First-principles data

| Formula | Symmetry | Functional | Mean distance from the Nb site to its 4 nearest neighbours [Å] |
|---|---|---|---|
| NbSiCSn | Cm | PBEsol | 2.654 |